Calculated properties

- Mo(NMe2)4 adsorbed on Si(100)-(2×1), with one Cl on each dimer atom, coverage 0.85 per nm², intact: rev-vdW-DF2//r2SCAN+rVV10 (remark: not checked against measurements; its spin isn't that in which it was relaxed; the gap nearly closes, so it's sensitive to the cell and method) adsorption energy (negative if bound) -1.02 eV
- hydroxylated bixbyite Y2O3(111) (3.1 bridging OH per nm²) with adsorbed SiHCl3, coverage 0.52 per nm², intact: HSE06-D3//r2SCAN+rVV10 (remark: not checked against measurements; at best metastable, as a reacted form is lower in r2SCAN+rVV10) adsorption energy (negative if bound) -2.48 eV
- ZnMe2 adsorbed on α-cristobalite SiO2(101) with 2.4 OSiMe3 and 2.4 OH per nm², coverage 0.61 per nm², intact: r2SCAN+rVV10 (remark: not checked against measurements; distant slab atoms move, so it may depend on the cell's size; one of several forms of this termination) adsorption energy (negative if bound) -0.67 eV
- GaMe3 adsorbed on amorphous HfO2 with 6.7 F per nm², coverage 0.84 per nm², intact: RPBE-D3//r2SCAN+rVV10 (remark: not checked against measurements; one small patch, and a learned potential made the glass; the surface is metastable, as it has a lower form) adsorption energy (negative if bound) -0.90 eV